{"formula": "Ru3Al5", "sg": "P-6m2", "xc": "HSE06 hybrid DFT", "atomic volume [A^3/atom]": 14}